{"formula": "reaction Ru(C2H5)Cp(CO)2* + H* → RuCp(CO)2* + C2H6* on Ru(0001) precovered with 10.1 H per nm²", "case": "lateral cell area: 1.59 nm²", "xc": "harmonic transition-state theory on optB88-vdW//rev-vdW-DF2", "remark": "the same calculation in rev-vdW-DF2 missed its lab check on clean surfaces' barriers; the barrier may be too high, as the path starts above the reactants' lowest state; the search may have missed a lower arrangement of the layer; may be too fast, as any rise to the separated fragments isn't counted", "log10 k_fwd (s⁻¹ per site, unit coverages) at 200 °C": 1.1, "log10 k_fwd (s⁻¹ per site, unit coverages) at 300 °C": 3.2, "log10 k_fwd (s⁻¹ per site, unit coverages) at 400 °C": 4.7}
{"formula": "surface reaction CCCHCHCCHO(ads) + O(ads) → CCCHCHCCO(ads) + OH(ads) on Mo(111)", "xc": "harmonic transition-state theory on optB88-vdW//rev-vdW-DF2", "remark": "the same calculation in rev-vdW-DF2 missed its lab check on barriers", "log10 k_fwd (s⁻¹ per site, unit coverages) at 200 °C": 2.2, "log10 k_fwd (s⁻¹ per site, unit coverages) at 300 °C": 4.1, "log10 k_fwd (s⁻¹ per site, unit coverages) at 400 °C": 5.5, "common logarithm of the rate constant of the back reaction in s⁻¹ per site, at 300 °C and unit coverages": 4.6}